formula  symmetry  system  method  remark  result
LaNiSn (101) surface  Pnma  -  RPBE  on (101), nearest to Ni  RPBE activation energy for N2 dissociation from the gas phase 0.88 eV; RPBE activation energy for N2* dissociation 1.52 eV; N2 dissociation TS energy (RPBE) 0.88 eV; final-state energy EFS for N2 dissociation (adjacent fragments, RPBE) 0.20 eV
BaZr2SeS3  I4/mmm  -  r2SCAN+rVV10  -  density ρ 4.81 g/cm^3; cohesion energy 5.76 eV atom⁻¹; DOS at EF 0.19 per eV per atom
LaPd2Tl  Fm-3m  -  r²SCAN  -  density ρ 10.63 g/cm^3; energy above the convex hull of competing phases 94 meV/atom; cohesion energy 4.17 eV atom⁻¹; DOS at EF 0.56 per eV per atom
KMg2Pt (010) surface  Cmcm  -  r2SCAN+rVV10  -  E_surf 0.36 J m-2
Th7Co3 (10-10) surface  P63mc  non-spin-polarized  r2SCAN+rVV10  -  E_surf 1.40 J m-2
V3CrB4  Amm2  (001) surface  PET-MAD (on structures that it relaxed, not DFT)  -  MLIP activation barrier Ea for H2O dissociation from the gas phase at MLIP-optimized geometries 0.00 eV; energy barrier for H2O(ads) dissociation from a machine learning force field (MLFF), with structures optimised by the same model 0.29 eV
La2TbAl6  C2/m  -  r²SCAN  -  density ρ 4.75 g/cm^3; energy above the convex hull of competing phases 49 meV/atom; DOS at EF 0.43 per eV per atom
Th2N2Se  P-3m1  -  r2SCAN, with faces that PET-OMat relaxed and DFT didn't  -  E_f of a 5 nm particle (ML-relaxed slabs, no DFT relaxation) -2.070 eV atom⁻¹
CuCrO4  Cmcm  neutral O vacancy  r2SCAN+U  -  M_tot(with vacancy) − M_tot(pristine) 0.84 μ_B
TlCuAl2Te4 (001) surface  I-4m2  atoms: as cut  HSE06, with the vacuum from r2SCAN+rVV10  -  ionization energy (HSE06) 2.96 eV; electron affinity (EA) from the HSE06 hybrid functional 1.70 eV
Na2PdH6  Fm-3m  -  r2SCAN+rVV10  -  V/N 10.4 Å3/atom
InP: InP with 1 Mg, 1 P and 1 Zn added, and 2 In removed, in charge state −1, structure 530a22  -  -  r²SCAN  -  total energy change from the initial state -0.56 eV